Computed values

vdW-DF-cx predicts that trigonal Hf4 Mo1 Se8 Te2 (space group P3m1) has an electronic DOS in a window of about ±0.4 eV centered on the Fermi energy of 0.366 states/eV per atom.
r2SCAN+D3(BJ) predicts that C12H24As2Te2 (space group P-1) has a mean atomic volume of 11 Å3/atom.
PBEsol predicts that PdAgF4 (space group C2/m) has an E_form of -1.1 eV per atom.
r²SCAN predicts that orthorhombic Cu1 In1 Sb1 Se4 (space group Imma) has a calculated bandgap of 0.0 eV.
MACE-MPA-0 (machine-learned potential) predicts that cubic ScCu4Cd intermetallic (space group F-43m) has a lowest ω_opt(Γ) (< 0 if imaginary) of 91.30 cm-1.
r²SCAN predicts that tetragonal TiNb2PtCu6 intermetallic (space group P4mm) has a crystal density of 9.830 g/cc, an average nearest-neighbor distance of 2.573 angstrom, a unit-cell parameter a of 2.768 angstrom, a c-axis length of 17.86 angstrom and a Pt-site bond length averaged over the 14 nearest neighbours of 2.833 angstrom.
HSE06+D3 predicts that tetragonal C1 Cl1 N1 (space group I4mm) (P = 3 GPa) has a calculated minimum direct energy gap of 6.236 eV.
PBEsol predicts that orthorhombic barium scandium niobium oxide Ba2ScNbO6 (space group Amm2) ((010) biaxial strain, ε = -4.5%) (remark: doubtful) has a direction-averaged hole mass mh (harmonic mean) of 0.798 mₑ.
r²SCAN predicts that orthorhombic tantalum titanium carbide TaTi2C (space group Cmmm) has a mean atomic volume of 14 Å3/atom.
r²SCAN gives tetragonal ZrCoZn5 intermetallic (space group P4/mmm) a mean atomic volume of 16 Å3/atom.
r²SCAN gives moganite (SiO2) (space group C2/c) (+3% shear strain between [010] and [001]) an average nearest-neighbor distance of 1.612 angstrom, a shortest Si–neighbor distance in the first coordination shell of 1.610 angstrom and a largest Si–ligand distance in the first coordination shell of 1.622 angstrom.
PBEsol gives tetragonal Cd1 Mg1 Rh8 Sn2 Zn4 (space group I4/mmm) (remark: without LO-TO splitting) a top zone-centre optical mode of 311 cm-1.
PET-MAD-S 1.6 (machine-learned potential) predicts that monoclinic S1 Se1 Tl1 (space group P2_1/c) has a VRH shear modulus G of 8.84 GPa, a polycrystalline Young's modulus (Hill) of 23.79 GPa, a Hill-averaged Poisson ratio of 0.346, a speed of sound (longitudinal, polycrystalline) of 2.511 km s⁻¹, a vt (polycrystal) of 1.218 km s⁻¹ and a Debye temperature ΘD from the average sound velocity of 132.2 K.
PBEsol predicts that SbNiF6 (space group R-3) (at 3 GPa) has a reflectivity at 589 nm of 33.54 %, an index of refraction at 589 nm of 1.118, an optical constant k at λ = 589 nm of 1.498, an index of refraction at 193 nm of 1.378 and an optical constant k at λ = 193 nm of 0.649.
PBEsol gives hexagonal ZrPtGa intermetallic (space group P-62m) a calculated bandgap of 0.0 eV.
r²SCAN predicts that tetragonal ordered MgS0.5Se0.5 (space group I4_1/amd) has a crystal density of 3.497 g/cc, an average nearest-neighbor distance of 2.600 angstrom, a unit-cell parameter a of 5.336 angstrom, a c-axis length of 10.65 angstrom and a Mg-site bond length averaged over the 6 nearest neighbours of 2.667 angstrom.